Computed values

[r²SCAN] CuZr8N8S5 (P2/m), (001) surface: surface energy = 0.4 J/m2